DFT results

compound  space group  system  functional  result
CrFe3Sb4  No. 164  (10-10) slab, d_slab = 6.8 Å  HSEsol  density of electronic states g(E) within roughly 0.2 eV on either side of the Fermi level 0.337 states/eV per atom; degree of spin polarisation around E_F 6.10 %; maximum atom-resolved spin moment 3.641 μ_B
D022 VAl3  -  Mn_Al defect (site 1 of 2), with 6.67% manganese  HSE  degree of spin polarisation around E_F -68.59 %; net μ_spin per cell 6.152 μ_B; maximum atom-resolved spin moment 4.052 μ_B
NbW3Mo2C3  No. 156  -  r2SCAN-L  density of electronic states g(E) within roughly 0.4 eV on either side of the Fermi level 0.450 states/eV per atom
La4SnAsS2  No. 10  H_i^{0} defect, 32-atom cell, chemical potentials of the pure elements  r²SCAN  defect formation enthalpy ΔH_f -0.2 eV
CaPb2Br6  No. 12  nanosheet, 1 ML  r2SCAN+rVV10  energy of cleavage 0.2 J/m²
Sb2Si2O7  No. 12  -  r²SCAN  enthalpy of formation -2.2 eV/atom
RuIr  Cm  neutral Ir vacancy (site 4 of 5), 30-atom cell  rev-vdW-DF2  density of electronic states g(E) within roughly 0.4 eV on either side of the Fermi level 0.960 states/eV per atom
Pt8In2P  No. 123  In_i^{0} defect, supercell of 33 atoms  HSE  density of electronic states g(E) within roughly 0.4 eV on either side of the Fermi level 0.197 states/eV per atom
Ni3Ge  I4/mmm  (100) surface, 7.2 Å film  GGA-PBEsol  density of electronic states g(E) within roughly 0.2 eV on either side of the Fermi level 1.131 states/eV per atom
HfZr3Co4Zn4  No. 8  -  GGA-PBEsol  volume 15 Å^3/atom
PbSn2SSe2  I4/mmm  -  PET-OMat-S (machine-learned potential)  bulk modulus K 47 GPa
RhNi3  No. 139  (100) slab, d_slab = 7.1 Å  optB86b-vdW  density of electronic states g(E) within roughly 0.2 eV on either side of the Fermi level 1.778 states/eV per atom; degree of spin polarisation around E_F -47.33 %; maximum atom-resolved spin moment 0.795 μ_B